Simulation summary

CrSi4P4 (space group P1), Pb substituting for P (site 1 of 4), 1 in 16 by r2SCAN (remark: doubtful: the average over energy may be far from the value at the Fermi level itself, and can even change the other way) → spin polarisation of the electronic states near the Fermi level -83.87 %
Sn<sub>6</sub>CGe<sub>5</sub> (space group P1, No. 1), silicon-on-germanium substitution (Si<sub>Ge</sub>) (site 5 of 5), 1 in 10 by PBEsol → DOS within ~0.4 eV of E<sub>F</sub> 0.199 states/eV per atom
Sc2IrPd3Si4 (space group C222) by HSE06 → DOS within ~0.4 eV of E<sub>F</sub> 0.325 states/eV per atom
TaMo<sub>3</sub>Se<sub>8</sub> (space group P-6m2, No. 187), tellurium-on-selenium substitution (Te<sub>Se</sub>) (site 4 of 4), 1 in 24 by r²SCAN+D3(BJ) → DOS within ~0.4 eV of E<sub>F</sub> 0.205 states/eV per atom